Computed values

Task: estimate the MACE-MPA-0 (machine-learned potential) result for intermetallic CrPd₂Cu₆ (C2/m).
Answer: lowest optical phonon at the zone centre (negative if imaginary) 108.9 cm⁻¹

Task: estimate the SevenNet-0 (machine-learned potential) result for intermetallic Ru₃Ga (Pm3̄m).
Answer: lowest optical phonon at the zone centre (negative if imaginary) -30.58 cm⁻¹